First-principles data

[r2SCAN meta-GGA] F at the Σ75 (3 -4 0)/(2 -11 10) 52.2° asymmetric GB in CsCl-type RuAl, minimum-energy arrangement found, solute density 3.0 atoms nm⁻² (remark: not checked against measurements; the solute changed the boundary's structure; counted from an added atom in the bulk, though it's lower there on a host's site): segregation energy from an interstitial site in bulk RuAl (negative if bound) (mean per solute atom) = -3.79 eV
[r²SCAN+rVV10] α-cristobalite SiO2(101) with 4.9 single silanols per nm², band of the antisymmetric deformation of CH3 bonded to Si (6 modes per cell) at the reacting site before the step O-SiMe3* + AlMe2(OiPr) → O-AlMe(OiPr)* + SiMe4 (earlier: SiMe3(NMe2) binds at O-H and loses NMe2 as HNMe2), 1.6 nm² cell (remark: such values missed their lab check in r2SCAN+rVV10): intensity-weighted average harmonic wavenumber = 1456 1/cm, harmonic freq. (deuterated, H → D) = 1049 1/cm
[HSE06 hybrid DFT] amorphous Al2O3 on β-Ga2O3(-201), O atom (bonded to 2 Al at 1.76 to 1.78 Å and 1 Ga at 2.22 Å; 4.6 Å from the defect's centre; 1.0 Å into the amorphous Al2O3 from the interface) at an O vacancy (charge 0; 0.8 Å into the β-Ga2O3 from the interface) in a stack (remark: one small model of the interface; the glass has partly ordered): q_IAO(O) in the ground state = -0.89 e
[ωB97M-V//r²SCAN+rVV10] ZrCl4 adsorbed on GaN(10-10), with one OH on each top Ga and one H on each top N, coverage 1.01 per nm², intact (remark: not checked against measurements): adsorption energy, negative when adsorption is favourable = -2.67 eV